formula & space group & theory & mean nearest-neighbor distance dNN(Rb) [angstrom] \\
\hline
CsRb3TeHI & Imm2 & hybrid DFT (HSE06) & 3.145 \\